With DFT-PBEsol, we obtain for the (101̄0) WSc₆Sb₂ surface (space group P6̄2m, no. 189) (6.5 Å slab) (remark: doubtful) a WF of 3.25 eV.
With DFT-PBEsol, we obtain for the (101̄0) Rh₃ZrGe₂ surface (space group P6₃/mmc, no. 194) (7.3 Å slab) a WF of 4.73 eV.
Calculations on a (101̄0) slab of Ga₃Pt₂Sc₃ (~12 Å thick, indexed on the ordered crystal's axes) with BEEF-vdW yield a WF of 3.84 eV.
With DFT-HSE06, we obtain for a (100) slab of ZnRuBaP (~8 Å thick, indexed on the ordered crystal's axes, outermost Ru replaced by Os) a WF of 2.91 eV.
With DFT-PBEsol, we obtain for the (11-20) surface of CoNiW2P4 (space group P-3m1) (8.2 Å film) a WF of 4.93 eV.
With DFT (LDA), we obtain for Sn substituting for Sb in a sheet of BiSbSeTe2 (1 in 7) a WF of 5.14 eV.
Calculations on the (101̄0) Hf₄CN₃ surface (space group P3̄m1, no. 164) (10.9 Å slab) with DFT-HSE06 yield a WF of 3.39 eV.
With DFT-PBEsol, we obtain for a neutral S vacancy (next to 2 Mo and 1 W) in a sheet of NbW2Mo2S10 (30-atom cell) (remark: doubtful) a WF of 5.76 eV.
Calculations on the (101̄0) Ag₅Pt surface (space group P6̄2m, no. 189) (8.5 Å slab) with DFT (LDA) yield a WF of 4.49 eV.
Calculations on the (112̄0) WTaC₂ surface (space group P6̄m2, no. 187) (7.4 Å slab) with DFT-PBEsol yield a WF of 4.42 eV.
Calculations on the (100) AuNiPdTi surface (space group I4̄m2, no. 119) (5.8 Å slab) with DFT-r2SCAN yield a WF of 4.46 eV.
Calculations on the (101) surface of Zr2Ni2Ag (space group P4/mbm) (8.9 Å film) with DFT (LDA) yield a WF of 3.81 eV.
Calculations on the (001) CuRhCa₃ surface (space group Pmmn, no. 59) (19.4 Å slab) with r²SCAN+SOC yield a WF of 3.27 eV.
Calculations on the (112̄0) GaHf₂C surface (space group R3̄m, no. 166) (9.8 Å slab) with vdW-DF2 yield a WF of 3.92 eV.
With MS0, we obtain for the (101) RuNb₄Ta₅ surface (space group P4/mmm, no. 123) (9.5 Å slab) a WF of 3.50 eV.
With DFT-PBEsol, we obtain for the (100) Mg₂BaGe₂ surface (space group I4/mmm, no. 139) (9.2 Å slab) a WF of 3.20 eV.
Calculations on the (001) surface of WHg2TlF6 (space group Immm) (9.7 Å film) with DFT-HSE06 yield a WF of 4.11 eV.
With r²SCAN+SOC, we obtain for the (010) PdPtMo surface (space group Imm2, no. 44) (9.8 Å slab) a WF of 4.75 eV.
With vdW-DF3-opt1, we obtain for an In-for-Bi substitution (11-fold site) in a sheet of BiCu (1/16 substitution) (remark: doubtful) a WF of 4.04 eV.
Calculations on the (100) AuCuLaGe₂ surface (space group I4̄m2, no. 119) (8.5 Å slab) with TM yield a WF of 3.92 eV.
With DFT-PBEsol, we obtain for the (100) In₇Pd₂Sc surface (space group I4/mmm, no. 139) (4.5 Å slab) a WF of 4.27 eV.
Calculations on the (010) PtHfSi₂ surface (space group Pmn2₁, no. 31) (17.1 Å slab) with r²SCAN+rVV10 yield a WF of 3.91 eV.
Calculations on the (101) surface of Zr4PtAg (space group P4/mmm) (9.5 Å film) with DFT-HSE06 yield a WF of 3.12 eV.
With HSE12s, we obtain for the (11-20) surface of ScHfN2 (space group R-3m) (7.9 Å film) a WF of 2.61 eV.